Q: What does r2SCAN+rVV10 give for orthorhombic La5In2Te2 (Cmce)?
A: The saturation magnetization is 0.11 T and the spin polarization of the density of states at the Fermi level is 36 %.

Q: What does r2SCAN+U give for tetragonal Ba4SrFe5O15 (P4/mmm)?
A: The saturation magnetization is 0.76 T and the spin polarization of the density of states at the Fermi level is 62 %.

Task: estimate the r2SCAN+U+rVV10 result for monoclinic Cs2CrCl4F2 (C2/m).
Answer: saturation magnetization 0.10 T

Task: estimate the r2SCAN result for orthorhombic RbPdNp2S4 (Cmcm).
Answer: saturation magnetization 0.41 T and spin polarization of the density of states at the Fermi level 68 %

Task: estimate the r2SCAN result for rhombohedral BaCuF6 (R-3m).
Answer: saturation magnetization 0.11 T and spin polarization of the density of states at the Fermi level 100 %

Task: estimate the r2SCAN result for triclinic FeCo5 (P-1).
Answer: saturation magnetization 2.17 T and spin polarization of the density of states at the Fermi level -68 %

Q: What does r2SCAN+rVV10 give for orthorhombic CePaTe4 (Imm2)?
A: The saturation magnetization is 0.12 T and the spin polarization of the density of states at the Fermi level is 31 %.

Q: What does r2SCAN give for tetragonal EuCuOSe (P4/nmm)?
A: The saturation magnetization is 1.02 T and the spin polarization of the density of states at the Fermi level is 70 %.